First-principles data

Compound; Symmetry; Theory; Volume per atom [Å³/atom]
MgTiSiO5; Cc; DFT-PBEsol; 11
ordered Ga2Sb0.5P0.5Bi; I-4; MACE-MPA-0 (machine-learned potential); 28